DFT results

We ran r²SCAN on wurtzite GaN doped with 25% In on the cation sites (stress-free, one quasi-random Ga36In12N48 cell, uniform polarization reversal through the layered hexagonal structure) (remark: the same calculation in r2SCAN+rVV10 missed its lab check; real films switch at far lower fields) and found that its intrinsic coercive field from the maximum slope of the switching path, forward is 36.6 MV/cm and its intrinsic coercive field from max. dE/dP along the path, backward switching is 36.0 MV/cm.
When polar orthorhombic (Pca21) HfO2 ((011) film at -1% biaxial strain, uniform polarization reversal through the tetragonal structure) is calculated with r2SCAN+rVV10 (remark: this method missed its lab check; real films switch at far lower fields), the intrinsic coercive field from the maximum slope of the switching path, forward is 19.4 MV/cm and the intrinsic coercive field from max. dE/dP along the path, backward switching is 19.4 MV/cm.
When polar orthorhombic (Pca21) Hf0.5Zr0.5O2 with Ga on 6.25% of the cation sites, Sc on 6.25% of the cation sites and compensating vacancies on 3.12% of the O sites (stress-free, one quasi-random Hf14Zr14Ga2Sc2O62 cell, uniform polarization reversal through the tetragonal structure) is calculated with r²SCAN (remark: the same calculation in r2SCAN+rVV10 missed its lab check; a more distorted form of the stress-free polar phase is lower; includes an atom's hop to another site; real films switch at far lower fields), the intrinsic coercive field from the maximum slope of the switching path, forward is 14.2 MV/cm and the intrinsic coercive field from max. dE/dP along the path, backward switching is 10.2 MV/cm.
We ran GGA-PBEsol on polar orthorhombic (Pca21) HfO2 with Pb on 6.25% of the cation sites and compensating vacancies on 3.12% of the O sites (stress-free, one quasi-random Hf30Pb2O62 cell, uniform polarization reversal with the polar and spacer layers swapping roles) (remark: the same calculation in r2SCAN+rVV10 missed its lab check; real films switch at far lower fields) and found that its intrinsic coercive field from the maximum slope of the switching path, forward is 12.2 MV/cm and its intrinsic coercive field from max. dE/dP along the path, backward switching is 5.3 MV/cm.
We ran r²SCAN on polar orthorhombic (Pca21) ZrO2 with Cr on 12.5% of the cation sites and compensating vacancies on 3.12% of the O sites (stress-free, one quasi-random Zr28Cr4O62 cell, uniform polarization reversal through the tetragonal structure) (remark: the same calculation in r2SCAN+rVV10 missed its lab check; the tetragonal structure is distorted; real films switch at far lower fields) and found that its intrinsic coercive field from the maximum slope of the switching path, forward is 33.5 MV/cm and its intrinsic coercive field from max. dE/dP along the path, backward switching is 30.6 MV/cm.
When polar orthorhombic (Pca21) ZrO2 with Si on 6.25% of the cation sites ((001) film at -2% biaxial strain, one quasi-random Zr30Si2O64 cell, uniform polarization reversal with oxygen crossing the cation planes, through Pbcm) is calculated with r²SCAN (remark: the same calculation in r2SCAN+rVV10 missed its lab check; real films switch at far lower fields), the intrinsic coercive field from the maximum slope of the switching path, forward is 30.2 MV/cm and the intrinsic coercive field from max. dE/dP along the path, backward switching is 15.0 MV/cm.
When Sc-doped wurtzite AlN with Sc on 33.3% of cation sites, filling adjacent (0001) planes one after another (stress-free, Al32Sc16N48 cell, uniform polarization reversal through the layered hexagonal structure) is calculated with LDA (remark: the same calculation in r2SCAN+rVV10 missed its lab check; real films switch at far lower fields), the intrinsic coercive field from the maximum slope of the switching path, forward is 12.8 MV/cm and the intrinsic coercive field from max. dE/dP along the path, backward switching is 12.8 MV/cm.
When polar orthorhombic (Pca21) Hf0.5Zr0.5O2 with Sr on 6.25% of the cation sites and compensating vacancies on 3.12% of the O sites (stress-free, one quasi-random Hf15Zr15Sr2O62 cell, uniform polarization reversal with oxygen crossing the cation planes, through Pbcm) is calculated with GGA-PBEsol (remark: the same calculation in r2SCAN+rVV10 missed its lab check; real films switch at far lower fields), the intrinsic coercive field from the maximum slope of the switching path, forward is 17.2 MV/cm and the intrinsic coercive field from max. dE/dP along the path, backward switching is 17.5 MV/cm.
When wurtzite ZnO with Mg on 41.7% of the cation sites (stress-free, one quasi-random Zn28Mg20O48 cell, uniform polarization reversal through the layered hexagonal structure) is calculated with r²SCAN (remark: the same calculation in r2SCAN+rVV10 missed its lab check; real films switch at far lower fields), the intrinsic coercive field from the maximum slope of the switching path, forward is 11.8 MV/cm and the intrinsic coercive field from max. dE/dP along the path, backward switching is 11.8 MV/cm.
We ran LDA on polar orthorhombic (Pca21) ZrO2 with Sr on 3.12% of the cation sites and compensating vacancies on 1.56% of the O sites ((111) film at -2% biaxial strain, one quasi-random Zr31SrO63 cell, uniform polarization reversal with the polar and spacer layers swapping roles) (remark: the same calculation in r2SCAN+rVV10 missed its lab check; real films switch at far lower fields) and found that its intrinsic coercive field from the maximum slope of the switching path, forward is 9.6 MV/cm and its intrinsic coercive field from max. dE/dP along the path, backward switching is 7.1 MV/cm.
We ran r2SCAN+rVV10 on polar orthorhombic (Pca21) HfO2 with Mg on 3.12% of the cation sites and compensating vacancies on 1.56% of the O sites ((001) film at +1% biaxial strain, one quasi-random Hf31MgO63 cell, uniform polarization reversal with the polar and spacer layers swapping roles) (remark: this method missed its lab check; real films switch at far lower fields) and found that its intrinsic coercive field from the maximum slope of the switching path, forward is 25.6 MV/cm and its intrinsic coercive field from max. dE/dP along the path, backward switching is 28.4 MV/cm.
When polar orthorhombic (Pca2_1) ZrO2, Gd on 6.25% of cation sites, Ge on 3.12% of cation sites, compensating O vacancies on 1.56% of O sites (stress-free, one quasi-random Zr29Gd2GeO63 cell, uniform polarization reversal with oxygen crossing the cation planes, through Pbcm) is calculated with GGA-PBEsol (remark: the same calculation in r2SCAN+rVV10 missed its lab check; real films switch at far lower fields), the intrinsic coercive field from the maximum slope of the switching path, forward is 17.8 MV/cm and the intrinsic coercive field from max. dE/dP along the path, backward switching is 15.8 MV/cm.
When wurtzite Al0.75Sc0.25N doped with 16.7% Y on the cation sites ((0001) film at -2% biaxial strain, one quasi-random Al28Sc12Y8N48 cell, uniform polarization reversal through the layered hexagonal structure) is calculated with r2SCAN+rVV10 (remark: this method missed its lab check; real films switch at far lower fields), the intrinsic coercive field from the maximum slope of the switching path, forward is 30.8 MV/cm and the intrinsic coercive field from max. dE/dP along the path, backward switching is 32.7 MV/cm.
When wurtzite GaN doped with 8.33% Y on the cation sites ((0001) film at 0% biaxial strain, one quasi-random Ga44Y4N48 cell, uniform polarization reversal through the layered hexagonal structure) is calculated with r²SCAN (remark: the same calculation in r2SCAN+rVV10 missed its lab check; real films switch at far lower fields), the intrinsic coercive field from the maximum slope of the switching path, forward is 40.7 MV/cm and the intrinsic coercive field from max. dE/dP along the path, backward switching is 40.7 MV/cm.
We ran GGA-PBEsol on Zr-doped polar orthorhombic (Pca2_1) HfO2 with Zr on 50% of cation sites, the dopants filling adjacent cation planes normal to the polar phase's c axis in turn (stress-free, Hf16Zr16O64 cell, uniform polarization reversal through the tetragonal structure) (remark: the same calculation in r2SCAN+rVV10 missed its lab check; real films switch at far lower fields) and found that its intrinsic coercive field from the maximum slope of the switching path, forward is 14.2 MV/cm and its intrinsic coercive field from max. dE/dP along the path, backward switching is 14.1 MV/cm.
When polar orthorhombic (Pca21) ZrO2 with Ga on 12.5% of the cation sites and F on 6.25% of the anion sites (stress-free, one quasi-random Zr28Ga4O60F4 cell, uniform polarization reversal with oxygen crossing the cation planes, through Pbcm) is calculated with GGA-PBEsol (remark: the same calculation in r2SCAN+rVV10 missed its lab check; real films switch at far lower fields), the intrinsic coercive field from the maximum slope of the switching path, forward is 12.0 MV/cm and the intrinsic coercive field from max. dE/dP along the path, backward switching is 11.9 MV/cm.
When In-doped wurtzite AlN with In on 25% of cation sites, filling adjacent (0001) planes one after another (stress-free, Al36In12N48 cell, uniform polarization reversal through the layered hexagonal structure) is calculated with r²SCAN (remark: the same calculation in r2SCAN+rVV10 missed its lab check; real films switch at far lower fields), the intrinsic coercive field from the maximum slope of the switching path, forward is 40.8 MV/cm and the intrinsic coercive field from max. dE/dP along the path, backward switching is 40.8 MV/cm.
When wurtzite AlN in which Hf replaces 4.17% of the cations and C replaces 4.17% of the anions (stress-free, one quasi-random Al46Hf2C2N46 cell, uniform polarization reversal through the layered hexagonal structure) is calculated with GGA-PBEsol (remark: the same calculation in r2SCAN+rVV10 missed its lab check; real films switch at far lower fields), the intrinsic coercive field from the maximum slope of the switching path, forward is 24.5 MV/cm and the intrinsic coercive field from max. dE/dP along the path, backward switching is 23.1 MV/cm.
We ran r2SCAN+rVV10 on the polar o-phase of ZrO2 (Pca2₁) ((001) film at -3% biaxial strain, uniform polarization reversal with the polar and spacer layers swapping roles) (remark: this method missed its lab check; real films switch at far lower fields) and found that its intrinsic coercive field from the maximum slope of the switching path, forward is 12.6 MV/cm and its intrinsic coercive field from max. dE/dP along the path, backward switching is 12.7 MV/cm.
We ran LDA on polar orthorhombic (Pca21) Hf0.5Zr0.5O2 with La on 12.5% of the cation sites and F on 6.25% of the anion sites (stress-free, one quasi-random Hf14Zr14La4O60F4 cell, uniform polarization reversal with oxygen crossing the cation planes, through Pbcm) (remark: the same calculation in r2SCAN+rVV10 missed its lab check; real films switch at far lower fields) and found that its intrinsic coercive field from the maximum slope of the switching path, forward is 17.3 MV/cm and its intrinsic coercive field from max. dE/dP along the path, backward switching is 15.2 MV/cm.
We ran r²SCAN on columnar-ordered Sc-substituted wurtzite GaN (Sc on 25% of cation sites, filled columns parallel to the c axis) (stress-free, Ga36Sc12N48 cell, uniform polarization reversal through the layered hexagonal structure) (remark: the same calculation in r2SCAN+rVV10 missed its lab check; real films switch at far lower fields) and found that its intrinsic coercive field from the maximum slope of the switching path, forward is 30.3 MV/cm and its intrinsic coercive field from max. dE/dP along the path, backward switching is 29.9 MV/cm.
When Pca21-phase Hf0.5Zr0.5O2 with germanium on 3.12% of its cation sites and charge-uncompensated vacancies on 3.12% of its O sites (stress-free, one quasi-random Zr16Hf15GeO62 cell, uniform polarization reversal with oxygen crossing the cation planes, through Pbcm) is calculated with r²SCAN (remark: the same calculation in r2SCAN+rVV10 missed its lab check; real films switch at far lower fields), the intrinsic coercive field from the maximum slope of the switching path, forward is 14.3 MV/cm and the intrinsic coercive field from max. dE/dP along the path, backward switching is 14.5 MV/cm.
When cation-codoped polar orthorhombic Hf0.5Zr0.5O2 containing Gd (12.5% of cation sites) and Nb (12.5% of cation sites) (stress-free, one quasi-random Hf12Zr12Gd4Nb4O64 cell, uniform polarization reversal through the tetragonal structure) is calculated with GGA-PBEsol (remark: the same calculation in r2SCAN+rVV10 missed its lab check; real films switch at far lower fields), the intrinsic coercive field from the maximum slope of the switching path, forward is 7.5 MV/cm and the intrinsic coercive field from max. dE/dP along the path, backward switching is 9.2 MV/cm.
We ran GGA-PBEsol on wurtzite AlN doped with 8.33% La on the cation sites ((0001) film at -2% biaxial strain, one quasi-random Al44La4N48 cell, uniform polarization reversal through the layered hexagonal structure) (remark: the same calculation in r2SCAN+rVV10 missed its lab check; real films switch at far lower fields) and found that its intrinsic coercive field from the maximum slope of the switching path, forward is 47.3 MV/cm and its intrinsic coercive field from max. dE/dP along the path, backward switching is 45.3 MV/cm.